DFT results

compound & case & theory & remark & result \\
\hline
an O vacancy with added 2 H near the interface of amorphous HfO2 on amorphous InGa3Zn2O8 & 1.4 Å into the amorphous InGa3Zn2O8 from interface 1 & HISS & one site in one model; one charge is only metastable; the passivant doesn't stay bonded at the defect; includes a wider rearrangement of the stack; the same calculation in HSE06 missed its lab check & (+4/+3) charge transition level above the a-InGa₃Zn₂O₈ VBM 6.48 eV \\
O vacancy with 2 neighboring O replaced by 2 N, near the a-Al₂O₃/a-InGa₃Zn₂O₈ interface & 0.3 Å into the a-InGa₃Zn₂O₈ from interface 1 & DFT-r2SCAN & one site in one model; involves a charge at which two N have bonded as N2 or its anion; the defect moves or rebonds away from this site; includes a wider rearrangement of the stack; an unsure charge correction; the same calculation in HSE06 missed its lab check & (+6/+3) charge transition level above the a-InGa₃Zn₂O₈ VBM 1.11 eV \\